formula	symmetry	case	theory	bulk modulus [GPa]	lab value
zincblende beryllium selenide	-	ε_biax = -0.75% in the (001) plane	PBEsol	83	unstrained BeSe (F-43m): bulk modulus 92.2 GPa
trigonal VNbCN	P3m1	-	PBEsol	321	-
cubic Hg4TeS3	P-43m	-	LDA	60	-
orthorhombic NiAl2	Cmcm	-	PBEsol	131	-